Within HSE06 on r²SCAN geometries, a Zn atom (bonded to 4 O at 1.91 to 2.06 Å) (the lower in coupling of 2 such) in amorphous InZnO_x (In/Zn = 2/1) (melt-quench model no. 5, without defects) (remark: such values missed their lab check; a learned potential made the glass) is found to have a quadrupole coupling C_Q of ⁶⁷Zn of -23.6 MHz.
Within HSE06 on r²SCAN geometries, a Zn atom (bonded to 4 O; 3.94 Å from the defect) at an O vacancy holding one H (charge +1; as H on metal; the missing O was bonded to 2 In and 2 Zn; nearest metals Zn at 1.9 Å, In at 2.0 Å, Zn at 2.3 Å, In at 2.4 Å and Zn at 3.3 Å) in amorphous InZnO_x (In/Zn = 1/2) (remark: such values missed their lab check; a learned potential made the glass; the sign means little, as η is near 1) is found to have a quadrupole coupling C_Q of ⁶⁷Zn of -11.8 MHz.
Within DFT (r2SCAN), a Zn atom (bonded to 5 O; 3.20 Å from the defect) at an O vacancy holding one H (charge -1; as H on metal; the missing O was bonded to 2 In and 1 Zn; nearest metals In at 1.8 Å, In at 1.9 Å, Zn at 2.2 Å, Ga at 2.8 Å and Ga at 3.0 Å) in InGaZnO4 (amorphous) (remark: such values missed their lab check; a learned potential made the glass; the structure isn't a minimum in HSE06; it may ionize in a larger cell; metals trap two of the electrons, and in HSE06 such forms are almost never as stable as charge +1) is found to have a quadrupole coupling C_Q of ⁶⁷Zn of 24.8 MHz and a field-gradient asymmetry η of 0.18.
A Zn atom (bonded to 4 O; 3.61 Å from the defect) at an O vacancy (charge +2; the missing O was bonded to 3 In and 1 Zn; nearest metals Zn at 2.0 Å, In at 2.2 Å, In at 2.6 Å, Zn at 2.8 Å and In at 3.2 Å) in amorphous indium gallium zinc oxide with an atomic ratio of In:Ga:Zn = 2:1:2 was studied in DFT (r2SCAN) (remark: such values missed their lab check; a learned potential made the glass), where its quadrupole coupling C_Q of ⁶⁷Zn equals -15.8 MHz and its field-gradient asymmetry η equals 0.41.
Within HSE06 on r²SCAN geometries, a Zn atom (bonded to 4 O; 3.40 Å from the defect) at interstitial H (charge -1; as H on metal; nearest metals Zn at 1.7 Å, Ga at 1.8 Å, Zn at 2.2 Å, Zn at 3.0 Å and Zn at 3.1 Å) in amorphous GaZnO_x (Ga/Zn = 1/5) (remark: such values missed their lab check; a learned potential made the glass; usually not the lowest form at this charge) is found to have a quadrupole coupling C_Q of ⁶⁷Zn of 27.5 MHz.
Within LAK on r²SCAN geometries, a Zn atom (bonded to 4 O; to 5 O without the defect; 3.64 Å from the defect) at interstitial H (charge +1; as a hydroxyl; nearest metals Zn at 2.2 Å, Ga at 2.5 Å, Zn at 2.5 Å, Zn at 2.9 Å and Ga at 3.0 Å) in amorphous Ga-Zn oxide (Ga:Zn = 1:2) (remark: such values missed their lab check; a learned potential made the glass) is found to have a quadrupole coupling C_Q of ⁶⁷Zn of -21.4 MHz.
Within DFT (r2SCAN), a Zn atom (bonded to 4 O; 2.92 Å from the defect) at an O vacancy holding two H (charge 0; as two H on metals; the missing O was bonded to 2 Ga and 1 Zn; nearest metals Ga at 1.8 Å, Zn at 2.0 Å, Zn at 3.0 Å, Zn at 3.1 Å and Ga at 3.2 Å) in amorphous GaZnO_x (Ga/Zn = 1/1) (remark: such values missed their lab check; a learned potential made the glass; includes a lasting rearrangement of the glass) is found to have a quadrupole coupling C_Q of ⁶⁷Zn of -18.8 MHz and a field-gradient asymmetry η of 0.67.
A Zn atom (bonded to 4 O at 1.95 to 2.09 Å) in amorphous GaZnO_x (Ga/Zn = 2/1) (melt-quench model no. 7, without defects) was studied in DFT (r2SCAN) (remark: such values missed their lab check; a learned potential made the glass), where its quadrupole coupling C_Q of ⁶⁷Zn equals 33.4 MHz and its field-gradient asymmetry η equals 0.67.